DFT results

Calculations on an antiparallel bilayer of MoS2 in AbA AcA stacking (site order: bottom to top, uppercase = anion) with rev-vdW-DF2 (remark: not checked against measurements; sensitive to the choice of valence shells) yield a stacking energy relative to AbA BaB of 69.05 meV per unit cell and a spacing of the atomic planes bounding the van der Waals gap of 3.600 Å. With r2SCAN, we obtain for interstitial O in amorphous In-Ga oxide (In:Ga = 1:2) (at a site where it rests at charge 0 as a peroxide ion, with O bonded to Ga at 1.93 Å, In at 2.58 Å, and O bonded to In at 2.09 Å, In at 2.22 Å) (remark: a learned potential made the glass; not checked against measurements, and a related check on crystals missed; a single hole may be bound too weakly; one site in one model) a (0/−) defect level below the bottom of the conduction band of 0.63 eV, a (−/2−) defect level below the bottom of the conduction band of 1.10 eV, an acceptor ionization energy (0/−) of 1.08 eV and a (−/2−) defect level above the top of the valence band of 0.61 eV. With r2SCAN+rVV10, we obtain for MoCl5 adsorbed on a full inhibitor layer of pyrrole (bound by pyrrole + OH* → C4H4N* + H2O; 2.7 per nm²) on non-crystalline Al2O3 with 7.2 surface OH groups per square nanometer (simulation cell cross-section 1.11 nm²) (remark: not checked against measurements; one patch of a glass that a learned potential made; the slab has a lower form) a molecular E_ads, negative for exothermic adsorption of -1.51 eV. Calculations on the reaction between the adsorbates Al(N(CH3)2) and H that leaves one Al adatom and surface-bound HN(CH3)2 on RhAl(110) terminated by aluminum and rhodium with r2SCAN+rVV10//rev-vdW-DF2 (remark: this method puts whole depositions too far uphill) yield an energy of reaction with all species adsorbed separately of 0.88 eV. With r2SCAN+rVV10, we obtain for the band of the bend of NH bonded to two Si (the higher in wavenumber of 2 such; 3 modes per cell) at the reacting site after the step N-H* + SiH2I2 → N-SiH2I* + HI on β-Si3N4(0001) with NH2 and NH coverages of 6.0 and 6.0 nm⁻² (supercell cross-section 1.5 nm²) (remark: such values missed their lab check in r2SCAN+rVV10; the product may have lower forms) an intensity-weighted mean harmonic frequency of 1203 cm⁻¹ and a harmonic frequency of the deuterated isotopologue (D replacing H) of 1023 cm⁻¹. Calculations on SiHCl3 adsorbed on the hydrogen-terminated Si0.5Ge0.5(100) surface with a (2×1) dimer reconstruction and a single H on each dimer atom (molecular adsorption, coverage 0.82 nm⁻²) with r2SCAN+rVV10 (remark: one random arrangement of the alloy) yield an E_def,surf of 0.01 eV, a deformation energy of the adsorbate of 0.00 eV, an interaction energy (E_int) of the distorted fragments, adsorbate and surface of -0.32 eV, a nonlocal dispersion contribution to the adsorption energy of -0.25 eV, a zero-point energy change upon adsorption (ΔZPE) of 0.01 eV and a highest harmonic vibrational frequency of the adsorbate of 2276 cm⁻¹. Calculations on the etch step (*O)3Ge(OH) + HF(g) + H2O(g) → (*O)3GeF + H2O(g) + H2O(g) (HF replacing OH, with H2O as the proton's relay; Ge in place of the reacting Si atom) on single-silanol-terminated (101) surface of α-cristobalite SiO2 with a hydroxyl density of 4.9 nm⁻² (supercell cross-section 1.63 nm²) with RPBE//r2SCAN+rVV10 (remark: not checked against measurements) yield an E(slab with both reactants co-adsorbed) − E(slab) − ΣE(isolated molecules) of -0.75 eV, a reaction energy ΔEr (free reactants → free products) of -0.23 eV, an E(adsorbed products) − E(separated reactants) of -0.81 eV and a total desorption energy of the two gaseous products of 0.58 eV. With RPBE on r2SCAN geometries, we obtain for In impurity in Ni1 Si1 in Pnma, no. 62 (chemical potentials bounded by the elemental phases or spontaneous vacancy formation, competing compounds not considered) (remark: not checked against measurements) an equilibrium Ea for interstitial diffusion from the ground-state site, Ni-rich of 4.95 eV and an equilibrium Ea for interstitial diffusion from the ground-state site, Si-rich of 4.02 eV. Calculations on a Cl atom (in ClMoO2; bonded to Mo) of reacted MoO2Cl2 (split into ClMoO2 (on Hf and O) and Cl (on Hf)) on F/a-HfO2 at 6.7 F atoms nm⁻² (surface concentration Γ = 0.84 nm⁻²) with r2SCAN ΔSCF on r2SCAN+rVV10 geometries (remark: not checked against measurements; one small patch, and a learned potential made the glass; the surface is metastable, as it has a lower form; other products may be lower) yield a Cl 2p3/2 XPS chemical shift referenced to the Cl atom bonded to Mo in the free MoO2Cl2 molecule of -1.18 eV, a ΔBE_initial(Cl 2p3/2) vs. Cl bonded to Mo in MoO2Cl2(g) of 0.07 eV and a screening term in ΔEB(Cl 2p3/2) relative to Mo-bound Cl in MoO2Cl2(g) of -1.25 eV. Calculations on Cl trapped at a vacancy in Cu in Fm-3m (Cl next to 12 Cu) with PBEsol on rescaled r2SCAN geometries (remark: not checked against measurements; the small cell strains the interstitial, raising its energy) yield an interstitial Cl–vacancy binding energy without zero-point correction (positive = attractive) of 3.70 eV and a vacancy trap binding energy for the chlorine interstitial (attraction positive, r2SCAN ZPVE included) of 3.73 eV. With HSE06 on r2SCAN geometries, we obtain for a Ga atom (with a share of the trapped electrons; neighbours O at 1.88, 1.92 and 2.06 Å; nearest metal Ga at 2.61 Å; 1.63 Å from the defect) at an O vacancy (charge 0; the missing O was bonded to 3 Ga; nearest metals Ga at 1.6 Å, Ga at 1.8 Å, Ga at 2.4 Å, Zn at 2.7 Å and Ga at 3.5 Å) in amorphous InGaZnO_x (In/Ga/Zn molar ratio 1/2/1) (remark: such values missed their lab check; a learned potential made the glass) a ⁷¹Ga quadrupole coupling C_Q (eQV_zz/h) of 28.5 MHz and an electric field gradient asymmetry parameter of 0.86. Calculations on the Si + Lu system (two neutral atoms in free space) (lowest state found, referenced to the free atoms) with scalar-relativistic CCSD(T) (remark: not checked against measurements) yield an interaction energy at a separation of 1.8 Å of 2.813 eV, an interaction energy at a separation of 2 Å of 0.147 eV and an interaction energy at a separation of 2.2 Å of -1.464 eV.